Calculated properties

Within r²SCAN, trigonal LaMgCuP₂ in P3m1 is found to have a formation energy per atom of -1.06 eV per atom. P-type carriers in orthorhombic Cs₂PbO₃ in Cmcm was studied in r2SCAN with spin–orbit coupling (remark: The holes are so heavy that they may hop rather than move in bands, which the calculation assumes), where its Seebeck coefficient S at room temperature and doping concentration 1e+18 cm⁻³ equals 741 μV/K, its Seebeck coefficient S at room temperature and doping concentration 1e+19 cm⁻³ equals 543 μV/K, its Seebeck coefficient S at room temperature and doping concentration 1e+20 cm⁻³ equals 345 μV/K and its Seebeck coefficient S at room temperature and doping concentration 1e+21 cm⁻³ equals 152 μV/K. Within r2SCAN with spin–orbit coupling, monoclinic Bi₂Ge₃S₆ in C2/m (remark: The undoped crystal's own electrons and holes change the coefficient by 10 μV/K or more up to 10¹⁸ per cm³ at 300 K, up to 10¹⁹ at 600 K and up to 10²⁰ at 900 K, and the second set's often at heavier doping and lower temperature too. Those values, of which some even have their sign reversed, hang on the gap, and on giving electrons and holes the same relaxation time. r2SCAN usually makes a gap too narrow. HSE06 gives these bands a gap of 0.38 eV) is found to have an intrinsic carrier concentration ni at room temperature of 2.9e+17 cm⁻³, an intrinsic carrier concentration ni at T = 600 K of 5.7e+18 cm⁻³ and an intrinsic carrier concentration ni at T = 900 K of 2.5e+19 cm⁻³. trigonal CaMg₂AsP in P3m1 (at T = 600 K) was studied in r²SCAN, where its wavenumber below which vibrational modes carry 50% of the heat current equals 82 cm⁻¹ and its wavenumber below which vibrational modes carry 90% of the heat current equals 159 cm⁻¹. Within r2SCAN+rVV10, hexagonal Ba₂Zn₂Sb₂O in P6₃/mmc is found to have a specific heat cv at 298 K of 0.249 J g⁻¹ K⁻¹. monoclinic LaV(PO₄)₂ in C2 was studied in r2SCAN+U, where its formation energy per atom equals -2.96 eV per atom. Within r2SCAN+U, orthorhombic Na₄Mn₂O₅ in Fddd (at T = 600 K) is found to have a lattice heat conductivity of 4.5 W/mK, a lattice thermal conductivity κ_pure of isotopically pure material of 4.5 W/mK, a lattice contribution to the thermal conductivity with 100 nm grains of 3.8 W/mK, a phononic thermal diffusivity of 1.4 mm²/s, an isochoric volumetric heat capacity of 3.28 MJ/(m³ K) and a heat-capacity-weighted phonon–phonon linewidth in per cent of frequency of 4.3. Ca4SeS3 in P2/c (at 600 K) was studied in r²SCAN, where its lattice heat conductivity equals 4.4 W/mK, its lattice thermal conductivity κ_pure of isotopically pure material equals 4.5 W/mK, its lattice contribution to the thermal conductivity with 100 nm grains equals 3.1 W/mK, its phononic thermal diffusivity equals 2.6 mm²/s, its isochoric volumetric heat capacity equals 1.71 MJ/(m³ K) and its heat-capacity-weighted phonon–phonon linewidth in per cent of frequency equals 2.1. P-type carriers in orthorhombic Ca₂MgSb₂ in Cmc2₁ was studied in r2SCAN with spin–orbit coupling (remark: The undoped crystal's own electrons and holes change the coefficient by 10 μV/K or more up to 10¹⁸ per cm³ at 900 K, and the second set's often at heavier doping and lower temperature too. Those values hang on the gap, and on giving electrons and holes the same relaxation time. r2SCAN usually makes a gap too narrow. HSE06 gives these bands a gap of 0.85 eV), where its largest ratio of power factor to scattering time at room temperature with a thermopower of at least 100 μV/K in magnitude equals 2.5 ×10¹⁰ W/(m K² s) and its largest ratio of power factor to scattering time at 600 K with a thermopower of at least 100 μV/K in magnitude equals 9.0 ×10¹⁰ W/(m K² s). Within r2SCAN+rVV10, tetragonal Cd₂TeS in I4̄2d is found to have a vib. free energy (50 K) of 24 meV/atom, a vib. free energy (100 K) of 17 meV/atom, a vib. free energy (200 K) of -11 meV/atom, a vib. free energy (298 K) of -49 meV/atom, a vib. free energy (600 K) of -210 meV/atom and a vib. free energy (1000 K) of -483 meV/atom. Within r²SCAN, rhombohedral Ag₂TiTeO₆ in R3 (at T = 300 K) is found to have a lattice thermal conductivity along the a axis within a single 100 nm grain of 1.7 W/mK, a lattice contribution to the thermal conductivity along b within one grain of size 100 nm of 1.7 W/mK and an intragranular κ_lat along the c axis (grain size 100 nm) of 0.72 W/mK. Sc2AsTe in R-3m was studied in r²SCAN, where its electron–phonon coupling constant λ equals 0.26, its share of the total EPC constant due to the three lowest-frequency phonon branches equals 21 %, its Tc equals 0.00 K, its Tc (anisotropic) equals 0.00 K, its phonon-enhanced Sommerfeld coefficient equals 5.7 mJ/(K² mol of formula units) and its N(EF) for both spins equals 0.48 per eV per atom. monoclinic lanthanum monosilicate in P2₁/c (at T = 600 K) was studied in r²SCAN, where its lattice thermal conductivity along the a axis equals 1.5 W/mK, its κ_lat (b axis) equals 1.4 W/mK and its c-axis lattice thermal conductivity equals 1.1 W/mK. Within r2SCAN+rVV10 and r2SCAN, CdZnTe2 in Cm (remark: signs depend on the cell's orientation) is found to have a piezoelectric constant e31 of -0.03 C m⁻², a piezoelectric constant e32 of 0.02 C m⁻², a piezoelectric constant e33 of 0.06 C m⁻² and a piezoelectric constant e35 of 0.00 C m⁻². Within r²SCAN, La3AsO3 in C2/m (at 600 K) is found to have a lattice thermal conductivity along the a axis within a single 100 nm grain of 0.99 W/mK, a lattice contribution to the thermal conductivity along b within one grain of size 100 nm of 1.9 W/mK and an intragranular κ_lat along the c axis (grain size 100 nm) of 0.93 W/mK. orthorhombic KNOF₂ in Pnma was studied in r²SCAN (remark: without LO-TO splitting), where its highest Γ-point phonon frequency equals 2060 cm⁻¹.